Formula, Symmetry, Case, Method, Remark, Result
rutile GeO2, P42/mnm, "Sb on Ge's site next to a vacancy of Ge, charge -3, atom: O with 2 Ge at 1.75 to 1.76 Å, 2.0 Å from the defect", DFT (r2SCAN), -, Bader charge of O (ground state) -1.27 e; change in the Bader charge of O (from the perfect crystal) 0.02 e
monoclinic zirconium oxide, -, "complex formed by a F interstitial and Ga at the Zr position (F_i–Ga_Zr), charge -2, on the O site with 3 Zr at 2.05 to 2.16 Å, atom: O with 1 Ga at 1.91 Å, 2 Zr at 2.07 to 2.08 Å and 1 F at 2.38 Å, 1.9 Å from the defect", DFT (r2SCAN), -, Bader charge of O (ground state) -1.28 e; change in the Bader charge of O (from the perfect crystal) 0.02 e
pristine β-Ga2O3(010), -, "surface O atom (bonded to Ga, and to Si of the adsorbate; 1.2 Å above the adsorbate-free surface's top heavy atom) beside reacted Si2Cl6 (split into Cl4Si2 (on O) and 2 × Cl (on Ga)), adsorbed at a surface density of 0.73 × 10¹⁴ per cm²", r2SCAN on r2SCAN+rVV10 geometries, "the surface is metastable, as it has a lower form; other products may be lower", "Bader charge of O (ground state) -1.45 e; Bader charge of O (with the core hole, counting its charge) -0.84 e"
α-cristobalite SiO2(101) surface with 4.9 single silanol groups per nm², -, "O atom (in C8H24GeO2SbSi2; bonded to C and Ge; accepting an H bond from O; one of 2 alike) of the adsorbed product of the step O-Ge(OMe)3* + Sb(SiMe3)3 → O-Ge(OMe)2(Sb(SiMe3)2)* + SiMe3(OMe) (earlier: Ge(OMe)4 binds at O-H and loses OMe as MeOH), adsorbed at a surface density of 0.61 × 10¹⁴ per cm²", r2SCAN on r2SCAN+rVV10 geometries, "the product may have lower forms; less sure, as electrons probably drifted into a level that the hole pulls down", "Bader charge of O (with the core hole, counting its charge) -0.70 e; adsorbate's gain of Bader electrons with the core hole (which overstates the charge transfer) 0.12"
TiN(111) with a complete NH monolayer at the would-be N positions, -, "O atom (in C4H10AlO; bonded to C and Al; accepting an H bond from N) of the adsorbed product of the step N-H* + AlMe2(OiPr) → N-AlMe(OiPr)* + CH4, adsorbed at a surface density of 1.08 × 10¹⁴ per cm²", r2SCAN on r2SCAN+rVV10 geometries, an idealized termination; the product may have lower forms; the hole is probably overscreened in this small cell, "Bader charge of O (with the core hole, counting its charge) -0.79 e; adsorbate's gain of Bader electrons with the core hole (which overstates the charge transfer) 0.24"
monoclinic HfO2, P21/c, "S on O's site next to Y on Hf's site, charge +1, on the O site with 3 Hf at 2.04 to 2.14 Å, atom: O with 1 S at 1.71 Å, 2 Hf at 2.12 to 2.52 Å and 1 Y at 2.23 Å, 1.7 Å from the defect", DFT (r2SCAN), -, Bader charge of O (ground state) -1.20 e; change in the Bader charge of O (from the perfect crystal) 0.09 e
symmetrically dimerized bare diamond(100)(2×1) surface, -, "O atom (in CH3O; bonded to C, and to C of the surface) of reacted MeOH (split into CH3O (on C) and H (on C)), adsorbed at a surface density of 0.99 × 10¹⁴ per cm²", r2SCAN on r2SCAN+rVV10 geometries, other products may be lower, "Bader charge of O (ground state) -1.14 e; Bader charge of O (with the core hole, counting its charge) -0.66 e; adsorbate's gain of Bader electrons with the core hole (which overstates the charge transfer) 0.31"
clean α-Al2O3(0001) surface, -, "surface O atom (bonded to 3 Al, and to B of the adsorbate; level with the adsorbate-free surface's top heavy atom) beside intact adsorbed BH3, adsorbed at a surface density of 0.73 × 10¹⁴ per cm²", r2SCAN on r2SCAN+rVV10 geometries, -, "Bader charge of O (ground state) -1.66 e; Bader charge of O (with the core hole, counting its charge) -0.96 e"
HfZrO4, Pc, "Si on Hf's site next to Ta on Hf's site, polar orthorhombic phase, Hf and Zr in alternate (001) planes, charge -1", DFT (r2SCAN), -, Bader charge of O (one atom 1.4 Å from the defect's centre) -1.26 e; Bader charge of O (one atom 1.6 Å from the defect's centre) -1.26 e; Bader charge of O (one atom 2.1 Å from the defect's centre) -1.48 e; Bader charge of O (one atom 2.6 Å from the defect's centre) -1.32 e; Bader charge of O (one atom 2.7 Å from the defect's centre) -1.47 e; Bader charge of Zr (one atom 2.8 Å from the defect's centre) 2.66 e
hydroxylated h-La2O3(0001) with 10.0 OH nm⁻², -, "surface O atom (bonded to 2 H and 2 La; donating an H bond to O; 0.2 Å below the adsorbate-free surface's top heavy atom) beside reacted Cl2 (split into 2 × Cl (on La)), adsorbed at a surface density of 0.83 × 10¹⁴ per cm²", r2SCAN on r2SCAN+rVV10 geometries, "one of several forms of this termination; the surface is metastable, as it has a lower form; other products may be lower", Bader charge of O (ground state) -1.36 e
zinc-blende InP, F-43m, "O on P's site next to P on In's site, charge +1, atom: O with 3 In at 2.17 Å, part of the defect", DFT (r2SCAN), -, Bader charge of O (ground state) -1.11 e
cubic magnesia (MgO), Fm-3m, "complex formed by a H interstitial and Na at the Mg position (H_i–Na_Mg), charge 0, atom: O with 1 H at 0.97 Å, 5 Mg at 2.09 to 2.29 Å and 1 Na at 2.35 Å, 1.0 Å from the defect", DFT (r2SCAN), -, Bader charge of O (ground state) -1.48 e; change in the Bader charge of O (from the perfect crystal) 0.19 e
hydroxylated (001) surface of anatase TiO2 with 4.7 terminal OH groups per nm², -, "O atom (in HO2; bonded to O, and to Ti of the surface; accepting an H bond from O) of the adsorbed product of the step OH* + H2O2 → OOH* + H2O, adsorbed at a surface density of 0.78 × 10¹⁴ per cm²", r2SCAN on r2SCAN+rVV10 geometries, the real surface's full reconstruction is left out; the product may have lower forms, Bader charge of O (ground state) -0.52 e
cubic yttrium(III) oxide, -, "complex formed by Ge at the Y position and Al at the Y position (Ge_Y–Al_Y), defect charge -1, 6-fold Y site (Y–O 2.25–2.33 Å) and 6-fold Y site (Y–O 2.28 Å)", DFT (r2SCAN), -, "Bader charge of O (one atom 1.6 Å from the defect's centre, the lower in value of 2 sorts there) -1.56 e; Bader charge of O (one atom 1.6 Å from the defect's centre, the higher in value of 2 sorts there) -1.40 e; Bader charge of O (one atom 2.5 Å from the defect's centre) -1.57 e; Bader charge of O (one atom 2.8 Å from the defect's centre) -1.58 e; Bader charge of Y (one atom 2.8 Å from the defect's centre) 2.20 e; Bader charge of O (one atom 3.0 Å from the defect's centre) -1.43 e"
rhombohedral perovskite lanthanum aluminum oxide, -, "complex formed by a missing O atom and N at the O position (V_O–N_O), charge -1, atom: O with 2 Al at 1.88 to 1.92 Å and 4 La at 2.52 to 2.81 Å, 2.7 Å from the defect", DFT (r2SCAN), -, Bader charge of O (ground state) -1.56 e; change in the Bader charge of O (from the perfect crystal) -0.01 e
hydroxylated (0001) slab of wurtzite ZnO (bridging OH: 5.6 nm⁻²), -, "surface O atom (bonded to H and 2 Zn; donating an H bond to O; 0.1 Å above the adsorbate-free surface's top heavy atom) beside the adsorbed product of the step O-H* + Ga(NMe2)3 → O-Ga(NMe2)2* + HNMe2, adsorbed at a surface density of 0.92 × 10¹⁴ per cm²", r2SCAN on r2SCAN+rVV10 geometries, "the slab has an unscreened polarization field; the product may have lower forms; less sure, as electrons probably drifted into a level that the hole pulls down", "Bader charge of O (with the core hole, counting its charge) -0.82 e"
bare Pd(111) slab, -, "O atom (bonded to C, and to Pd of the surface) of intact adsorbed acetic acid, adsorbed at a surface density of 0.95 × 10¹⁴ per cm²", r2SCAN on r2SCAN+rVV10 geometries, -, "Bader charge of O (ground state) -1.17 e; Bader charge of O (with the core hole, counting its charge) -0.72 e; adsorbate's gain of Bader electrons with the core hole (which overstates the charge transfer) 0.51"
tetragonal zirconium orthosilicate (ZrSiO4), I4_1/amd, "complex formed by a H interstitial and Y at the Zr position (H_i–Y_Zr), q = 0", DFT (r2SCAN), -, Bader charge of O (one atom 1.2 Å from the defect's centre) -1.50 e; Bader charge of O (one atom 1.8 Å from the defect's centre) -1.51 e; Bader charge of O (one atom 2.2 Å from the defect's centre) -1.50 e; Bader charge of O (one atom 2.3 Å from the defect's centre) -1.51 e; Bader charge of Si (one atom 2.3 Å from the defect's centre) 3.18 e; Bader charge of Si (one atom 2.8 Å from the defect's centre) 3.18 e
amorphous InGaZnO4 surface at a coverage of 6.9 OH per nm², -, "surface O atom (bonded to Ga and In, and to Zr of the adsorbate; 0.4 Å below the adsorbate-free surface's top heavy atom) beside reacted Zr(NEtMe)4 (turned into C12H33N4Zr (with H from the slab, on Ga and O)), adsorbed at a surface density of 0.43 × 10¹⁴ per cm²", r2SCAN on r2SCAN+rVV10 geometries, "one small patch, and a learned potential made the glass; the surface is metastable, as it has a lower form; other products may be lower", "Bader charge of O (ground state) -1.28 e; Bader charge of O (with the core hole, counting its charge) -0.80 e"
TiN(001)–amorphous HfO2–TiN(001) junction, -, O atom (bonded to 3 Hf at 2.04 to 2.28 Å; 3.4 Å from the defect's centre; 5.2 Å into the amorphous HfO2 from the electrode's outer plane) at N on O's site (2.4 Å into the amorphous HfO2 from the electrode's outer plane) in a stack, DFT (r2SCAN), "one small model of the interface; the stack has a lower, rebuilt form; includes a wider rearrangement of the stack", Bader charge of O (ground state) -1.37 e; gain of electrons on the atom with a core hole (in the bands within about 1 eV of the Fermi level) 0.00
bare Ag(111) slab, -, "O atom (in ClMoO2; bonded to Mo, and to Ag of the surface) of the adsorbed product of the step MoO2Cl2 → MoO2Cl* + Cl*, adsorbed at a surface density of 0.87 × 10¹⁴ per cm²", r2SCAN on r2SCAN+rVV10 geometries, the product may have lower forms, "Bader charge of O (ground state) -0.85 e; Bader charge of O (with the core hole, counting its charge) -0.63 e; adsorbate's gain of Bader electrons with the core hole (which overstates the charge transfer) 0.89"
ceria (cerium(IV) oxide), -, "complex formed by a missing O atom and Sc at the Ce position (V_O–Sc_Ce), charge +1, atom: O with 1 Sc at 2.25 Å and 3 Ce at 2.26 to 2.50 Å, 2.3 Å from the defect", DFT (r2SCAN), -, Bader charge of O (ground state) -1.25 e; change in the Bader charge of O (from the perfect crystal) -0.06 e
"In2O3(111) (bixbyite, hydroxylated, bridging OH: 3.4 nm⁻²)", -, "O atom (bonded to H and C, and to In of the surface; donating an H bond to O) of intact adsorbed HCOOH, adsorbed at a surface density of 0.56 × 10¹⁴ per cm²", r2SCAN on r2SCAN+rVV10 geometries, "at best metastable, as a reacted form is lower", "Bader charge of O (ground state) -1.21 e; Bader charge of O (with the core hole, counting its charge) -0.76 e; adsorbate's gain of Bader electrons with the core hole (which overstates the charge transfer) 0.33"
"AlN(10-10) fully covered with Al-OH and N-H groups (one OH per top Al, one H per top N)", -, "surface O atom (bonded to H and Al, and to Hf of the adsorbate; donating an H bond to O; 0.1 Å above the adsorbate-free surface's top heavy atom) beside intact adsorbed Hf(NMe2)4, adsorbed at a surface density of 1.08 × 10¹⁴ per cm²", r2SCAN on r2SCAN+rVV10 geometries, "the surface is metastable, as it has a lower form; at best metastable, as a reacted form is lower", "Bader charge of O (ground state) -1.50 e; Bader charge of O (with the core hole, counting its charge) -0.92 e"